Calculated properties

Task: estimate the r2SCAN+rVV10 result for TaN (10-10) (P-6m2) on rhombohedral InSe (0001) (remark: this method failed a lab check: work of separation).
Answer: interfacial work of separation 0.32 J/m2

Q: What does DFT (r2SCAN) give for ScAg on AlN(0001)?
A: The interfacial energy is 0.67 J/m2.

Q: What does r2SCAN with HSE06 band edges give for an Y₃Si₅ contact on CdTe (110) (remark: this method failed a lab check: a barrier's change between two contacts on one III–V crystal; this method failed a lab check: a barrier's change between two nitrides or other such compounds on Si or Ge)?
A: The Schottky barrier Φn is 0.14 eV and the Schottky barrier Φp is 1.10 eV.

Task: estimate the DFT (r2SCAN) result for a MoPt₂Si₃ contact on diamond (111).
Answer: interfacial energy 3.32 J/m2

Task: estimate the DFT (r2SCAN) result for a Pd₂Ge contact on ZnO (000-1).
Answer: interfacial energy 1.41 J/m2

Q: What does r2SCAN+rVV10 give for TiRu (100) on CuS₂ (100)?
A: The interfacial work of separation is 4.80 J/m2, the shortest film–substrate distance is 2.32 Å and the Φ(TiRu) − Φ(CuS₂) is -1.47 eV.

Q: What does hybrid DFT (HSE06) give for the Ge/Si(111) heterojunction with Na incorporated interstitially at the interface (1.95×10¹⁴/cm²)?
A: The solute segregation energy ΔE_seg referenced to a bulk-like site in Si is -0.20 eV, the solute segregation energy ΔE_seg referenced to a bulk-like site in Ge is -0.06 eV and the partitioning energy (bulk Ge minus bulk Si) is -0.14 eV.

Q: What does r2SCAN+rVV10 give for I4/mcm CuAl2(110) on Pnma SrSnO3(010) (remark: this method failed a lab check: work of separation)?
A: The interfacial work of separation is 2.70 J/m2.

Q: What does r2SCAN with HSE06 band edges give for V3Pt on AlN(10-10) (remark: this method failed its lab check)?
A: The Schottky barrier Φn is 2.46 eV and the Schottky barrier Φp is 3.15 eV.

Task: estimate the DFT (r2SCAN) result for GdSi2 on SiGe(001).
Answer: interfacial energy 0.60 J/m2

Task: estimate the r2SCAN+rVV10 result for Pt₅Se₄ (001) on Te₃SeO₈ (001).
Answer: shortest film–substrate distance 2.60 Å and interfacial dipole energy 0.57 eV

Task: estimate the r2SCAN+rVV10 with HSE06 band edges result for TiAl (001)/In₂O₃ (110) (remark: this method failed a lab check: a barrier's change between two metals on one substrate).
Answer: Schottky barrier Φn -0.53 eV and Schottky barrier Φp 3.13 eV

Task: estimate the HSE06+SOC result for the interface of Zn₀.₇₅Cd₀.₂₅S₀.₇₅Se₀.₂₅ with Zn₀.₅Mg₀.₅Se grown on ZnSe(001).
Answer: conduction band offset (Zn₀.₅Mg₀.₅Se relative to Zn₀.₇₅Cd₀.₂₅S₀.₇₅Se₀.₂₅) 0.401 eV, valence band offset (Zn₀.₇₅Cd₀.₂₅S₀.₇₅Se₀.₂₅ relative to Zn₀.₅Mg₀.₅Se) -0.047 eV, calculated band gap Eg of Zn₀.₇₅Cd₀.₂₅S₀.₇₅Se₀.₂₅ 2.512 eV and calculated band gap Eg of Zn₀.₅Mg₀.₅Se 2.867 eV

Task: estimate the DFT (r2SCAN) result for a PtBi₂ contact on 3C-SiC (001).
Answer: interfacial energy 0.92 J/m2

Q: What does r2SCAN+rVV10 with HSE06 band edges give for Ti₃Al (0001)/TlInSe₂ (110) (remark: this method failed a lab check: a barrier's change between two metals on one substrate)?
A: The Schottky barrier Φp is 0.43 eV.

Task: estimate the r2SCAN+rVV10 with HSE06 band edges result for Cmce Bi2TeO6(010) on F-43m AlP(100).
Answer: valence band offset (Bi₂TeO₆ relative to AlP) -2.12 eV and conduction band offset (Bi₂TeO₆ relative to AlP) -1.42 eV

Q: What does r2SCAN+rVV10 with HSE06 band edges give for the 2D heterostructure WSeS/PtTeS?
A: The conduction band offset (WSeS relative to PtTeS) is 1.192 eV.

Task: estimate the r2SCAN+rVV10 result for MoP (0001) on ZnGa₂Se₄ (100) (remark: this method failed a lab check: work of separation).
Answer: interfacial work of separation 2.12 J/m2

Task: estimate the hybrid DFT (HSE06) result for As substituting for Si at the NiSi(001)/Si(001) interface (1.12×10¹⁴/cm²) (remark: an idealized interface; the same calculation in r2SCAN failed its lab check).
Answer: electron SBH 0.75 eV and ΦBp 0.40 eV

Task: estimate the HSE06+SOC result for the interface of AlAs₀.₈₁₂₅Sb₀.₁₈₇₅ with Zn₀.₅Cd₀.₅S₀.₉₃₇₅Se₀.₀₆₂₅ grown on Ge(110).
Answer: valence band offset (AlAs₀.₈₁₂₅Sb₀.₁₈₇₅ relative to Zn₀.₅Cd₀.₅S₀.₉₃₇₅Se₀.₀₆₂₅) 1.489 eV, calculated band gap Eg of AlAs₀.₈₁₂₅Sb₀.₁₈₇₅ 1.399 eV and calculated band gap Eg of Zn₀.₅Cd₀.₅S₀.₉₃₇₅Se₀.₀₆₂₅ 2.483 eV

Q: What does r2SCAN+rVV10 give for Pa (110) on PbSe (111) (remark: this method failed a lab check: work of separation)?
A: The interfacial work of separation is 1.66 J/m2.

Task: estimate the r2SCAN+rVV10 result for YZn (110) on SmRh (110).
Answer: interfacial work of separation 2.93 J/m2, shortest film–substrate distance 2.93 Å and Φ(YZn) − Φ(SmRh) 0.22 eV

Task: estimate the r2SCAN+rVV10 result for Zn(0001) on Ga2O3(100) (β-gallia structure) (remark: this method failed a lab check: a work of adhesion's change between two substrates).
Answer: interfacial work of separation 0.48 J/m2, Wad (capped at 2γ_metal) 0.48 J/m2 and angle of contact 99 °

Q: What does r2SCAN+rVV10 give for Hf₃Si₂ (100) on Sc₂Se₃ (001) (remark: this method failed a lab check: work of separation)?
A: The interfacial work of separation is 1.53 J/m2.

Task: estimate the r2SCAN+rVV10 result for Ti₂AlN (0001) on Gd₂O₃ (110).
Answer: shortest film–substrate distance 1.94 Å and interfacial dipole energy 3.35 eV

Task: estimate the r2SCAN+rVV10 result for ThCu₂P₂ (0001) on YN (100).
Answer: interfacial work of separation 1.57 J/m2, shortest film–substrate distance 1.96 Å and interfacial dipole energy 1.35 eV

Task: estimate the r2SCAN+rVV10 result for Mo₂N (101) on Zr₃GeO₈ (101).
Answer: shortest film–substrate distance 1.95 Å and interfacial dipole energy 0.08 eV

Task: estimate the DFT (r2SCAN) result for a Zr₅Si₃ contact on 6H-SiC (000-1).
Answer: interfacial energy 1.69 J/m2

Task: estimate the r2SCAN with HSE06 band edges result for crystalline HfN deposited on HfO₂, with 7 interfacial O atoms per nm² (remark: a learned potential made the glass; doubtful).
Answer: Schottky barrier Φp 3.784 eV

Q: What does DFT (r2SCAN) give for a TiOs contact on GaN (0001)?
A: The interfacial energy is 2.01 J/m2.

Task: estimate the DFT (r2SCAN) result for a PdH contact on AlGaN₂ (000-1).
Answer: interfacial energy 0.78 J/m2

Q: What does r2SCAN+rVV10 with HSE06 band edges give for NbAs (103)/KNdS₂ (10-14) (remark: this method failed a lab check: a barrier's change between two metals on one substrate; 4f levels left out)?
A: The Schottky barrier Φn is 1.04 eV and the Schottky barrier Φp is 2.03 eV.